Computed values

formula & symmetry & functional & formation energy from the elements [eV atom⁻¹] \\
\hline
La1 O2 & C2/m & WC & -3.07 \\